DFT results

crystal & symmetry & theory & remark & top optical phonon [cm-1] \\
\hline
molybdenum titanium silicide (MoTiSi$_{2}$) & P$\bar{6}$m2, #187 & DFT-PBE & without LO-TO splitting & 419 \\